Crystal	Space group	Case	Theory	Result
ScHf2Pt2	P4/mbm, no. 127	Ti_Sc defect, 1 in 6	r²SCAN	substitution energy 0.48 eV
TaNi9Sb2	P4/mmm, no. 123	-	r²SCAN	density of states within about 0.4 eV of the Fermi level 0.636 states/eV per atom